DFT results

## WInZnLiO$_{6}$ (R3, rhombohedral), spin polarisation off
r2SCAN+U results
density: 7.10 g/cm³

## scheelite-type YAsO$_{4}$ (I4$_{1}$/a, tetragonal)
r2SCAN results
lattice thermal conductivity along a at 300 K by the Boltzmann equation in r2SCAN: 12.92 W/(m K)
lattice thermal conductivity along b at 300 K by the Boltzmann equation in r2SCAN: 12.92 W/(m K)
lattice thermal conductivity along c at 300 K by the Boltzmann equation in r2SCAN: 8.99 W/(m K)
free path beyond which half of the heat is carried at 300 K by the Boltzmann equation in r2SCAN: 29.7 nm
mean lattice thermal conductivity with one isotope of each element at 300 K by the Boltzmann equation in r2SCAN: 11.62 W/(m K)
share of the heat-carrying phonons' scattering that is by four-phonon collisions at 300 K by the Boltzmann equation in r2SCAN: 2.8 %

## TlBiTe2 (R-3m), temperature: 300
Boltzmann equation in PET-MAD, on a structure that the potential relaxed and DFT didn't results
mean lattice thermal conductivity at 300 K by the Boltzmann equation in a learned potential: 0.98 W/(m K)
lattice thermal conductivity in its best direction at 300 K by the Boltzmann equation in a learned potential: 1.03 W/(m K)
lattice thermal conductivity in its worst direction at 300 K by the Boltzmann equation in a learned potential: 0.89 W/(m K)
ratio of the best direction's lattice thermal conductivity to the worst's at 300 K by the Boltzmann equation in a learned potential: 1.16
mean lattice thermal conductivity with one isotope of each element at 300 K by the Boltzmann equation in a learned potential: 0.98 W/(m K)
mean width of the phonons, as a share of their frequency, at 300 K by the Boltzmann equation in a learned potential: 5.44 %

## ScSbTe$_{3}$ (R3m, rhombohedral)
r2SCAN results
formation energy: -0.77 eV/atom

## Mg$_{3}$N$_{2}$ (P6$_{3}$/mmc, hexagonal)
r2SCAN results
density: 2.68 g/cm³
cohesive energy: 3.80 eV/atom
observed: Mg3N2 (Ia-3): cohesive energy = 439.58 kcal/mol, or 3.8124 eV per atom (0 K); Mg3N2 (Mn2O3 type, Ia-3): density = 2.712 g/cm³

## HfSi$_{2}$O$_{3}$N$_{2}$ (Pbam, orthorhombic)
r2SCAN results
formation energy: -2.40 eV/atom

## ZnCN$_{2}$ (R$\bar{3}$m, rhombohedral), (11$\bar{2}$0) face
r2SCAN+rVV10 results
surface energy: 0.71 J/m2

## LiCaO (P42/mmc)
r2SCAN results
bulk modulus: 60 GPa

## PtLi$_{2}$Si$_{3}$ (P6$_{3}$/mmc, hexagonal), (10$\bar{1}$1) face
r2SCAN results
work function: 4.25 eV

## Sc$_{3}$BN (R$\bar{3}$m, rhombohedral)
PBEsol results
bulk modulus: 110 GPa

## CaPtO3 (Cmcm)
r2SCAN results
formation energy: -1.79 eV/atom

## NbKO$_{2}$F$_{2}$ (Ama2, orthorhombic)
r2SCAN results
bulk modulus: 51 GPa

## Cs$_{4}$Te$_{3}$O$_{9}$ (C2, monoclinic)
HSE06 results
computed least direct gap: 3.65 eV
computed band gap with spin-orbit coupling: 3.64 eV
density: 3.91 g/cm³
energy above competing phases: 42 meV/atom

## Bi$_{6}$TeO$_{12}$ (R$\bar{3}$, rhombohedral), temperature: 900, bands: hse06, carriers: electrons, doping: 19
r2SCAN's bands fitted to HSE06's (with spin-orbit coupling) results
band gap of the bands used, in HSE06 with spin-orbit coupling: 3.35 eV

## Bi$_{7}$Te (Pnnm, orthorhombic), wavelength: 633, thickness: 10
r2SCAN+rVV10, for the best-conducting or the mean polarisation results
energy of the lowest plasmon for the best-conducting or the mean polarisation: 14.08 eV

## IrLuGe (Pnma, orthorhombic)
r2SCAN results
shear modulus: 77 GPa
Young's modulus: 198 GPa

## HfIn$_{2}$O$_{5}$ (Pnma, orthorhombic), (101) face
r2SCAN results
surface energy: 0.99 J/m2

## FER-type zeolite SiO$_{2}$ (Immm, orthorhombic)
r2SCAN results
density: 1.77 g/cm³
energy above competing phases: 19 meV/atom
cohesive energy: 6.45 eV/atom
observed: SiO2 (phase not stated): density = 2.65 g/cm³ (crystalline); SiO2 (α-quartz, P3121): cohesive energy = 1857 kJ/mol (298 K, atomisation enthalpy at 25 °C)

## V$_{4}$P$_{3}$S (Pmm2, orthorhombic)
r2SCAN results
magnetic moment: 0.00 μB/atom

## Be$_{3}$AgCu$_{5}$Re (P4mm, tetragonal)
r2SCAN results
volume: 11.3 Å³/atom

## Cu$_{3}$TlCs$_{2}$O$_{3}$ (I$\bar{4}$, tetragonal)
r2SCAN+U results
shear modulus: 7 GPa
Young's modulus: 19 GPa

## GaAl3As4 (R3m)
HSE06 results
computed band gap: 2.02 eV
observed: Ga0.25Al0.75As (alloy, F-43m): band gap = 2.0 eV (300 K, indirect, Schottky barrier photoresponse)

## HoNaF$_{4}$ (I4/mcm, tetragonal)
r2SCAN0 results
remark: 4f levels left out
computed band gap: 10.49 eV

## L12 PtFe$_{3}$
r2SCAN results
formation energy: -0.15 eV/atom